Q: What does DFT (PBEsol) give for ZrGdSb in I4/mmm, no. 139?
A: The plasma frequency of the majority-spin carriers is 2.6 eV, the density of states at the Fermi energy in the majority spin channel is 0.38 per eV per atom, the majority-spin electron–phonon coupling constant λ is 0.46, the majority-spin transport electron-phonon coupling constant is 0.44, the plasma frequency of the minority-spin carriers is 2.0 eV and the minority-spin electronic density of states N_↓(E_F) is 0.62 per eV per atom.